Simulation summary

Q: What does SevenNet-l3i5 (machine-learned potential) give for CdSSe2Sn2 (space group I4/mmm) (remark: doubtful: it includes the strain energy of another functional's geometry)?
A: The alloy formation enthalpy from the I4/mmm parent compounds CdSn2S3 and CdSn2Se3 is 1.448 meV per atom.

Task: estimate the hybrid DFT (HSE06) result for Cd2Sn4Se5S (space group Cmmm) (remark: doubtful: it includes the strain energy of another functional's geometry).
Answer: alloy formation enthalpy from the I4/mmm parent compounds CdSn2S3 and CdSn2Se3 2.284 meV per atom